ordered LiSrSb<sub>0.5</sub>P<sub>0.5</sub> (space group #187) by r2SCAN with spin-orbit coupling -> r2SCAN valence-band split-off energy 0.416 eV, VB-edge spin splitting Δ<sub>v</sub> from r2SCAN 0.000 meV, Rashba parameter at the VBM (r2SCAN) 0.00 eV Å, r2SCAN spin splitting at the conduction band minimum 0.000 meV, α<sub>R</sub> (CBM, r2SCAN) 0.01 eV Å